DFT results

[rVV10] carbon diselenide in Cmce (remark: doubtful: two programs disagree under rVV10): atomic volume = 27.9 A^3/atom
[HSE06+D3] BSeF in Amm2: calculated VBM–CBM gap = 3.19 eV
[HSE] MnAu5 in Cmmm: density of states N(E) averaged over approximately EF ± 0.2 eV = 0.274 states/eV per atom, spin polarization near EF = -13.86 %, maximum local spin moment = 4.614 μ_B
[Stillinger-Weber (force field)] ordered Cd0.5Hg0.5S in R3m: atomic volume = 25.0 A^3/atom
[HISS] La2PdCuGe2 in P-6m2, +2.4% uniaxial strain along [1-100], other dimensions held: calculated VBM–CBM gap = 0.00 eV
[r²SCAN] Y2Co4SiGeAs2 in Amm2: D_calc = 7.166 g/cm³, average nearest-neighbor distance = 2.432 angstrom, lattice constant a = 5.637 angstrom, b-axis length = 5.646 angstrom, lattice parameter c = 9.670 angstrom, average distance from Si to its 5 nearest neighbors = 2.299 angstrom
[DFT-LDA] ordered KLiSe0.5Te0.5 in P4mm, -1.2% uniaxial strain along [110]: lowest optical phonon frequency at Γ (imaginary shown as negative) = 81.18 cm⁻¹, mean high-frequency relative permittivity = 4.476, long-wavelength index of refraction (isotropic average) = 2.116
[SCAN+rVV10] TiTa2C2 in Immm, on the lattice of HfTa2C2: density of states N(E) averaged over approximately EF ± 0.2 eV = 0.354 states/eV per atom
[GGA-PBEsol] SrLaNS in R3m: θD from elastic constants = 336.8 K
[optB86b-vdW+SOC] Ni2PdO4 in Cmmm (remark: not the ground state): calculated VBM–CBM gap = 0.00 eV
[HSE] Heusler LuPd2Sn (remark: without LO-TO splitting): top zone-centre optical mode = 135 cm⁻¹
[SevenNet-l3i5 (machine-learned potential)] Nb2Os in P-3m1: lowest optical phonon frequency at Γ (imaginary shown as negative) = 92.69 cm⁻¹
[r2SCAN+D3(BJ)] InGaTe3 in Cmc21, +4.5% uniaxial strain along [100], other dimensions held: calculated VBM–CBM gap = 0.59 eV
[SG4] BaMgRh2N2 in P4/mmm: atomic volume = 17.6 A^3/atom
[MACE-MPA-0 (machine-learned potential)] BaRu2Sn in R-3m: ΔEf = 0.04 eV per atom
[r²SCAN] ordered Sr0.5Ca0.5O in R-3m: conduction-band effective mass = 0.54 m_e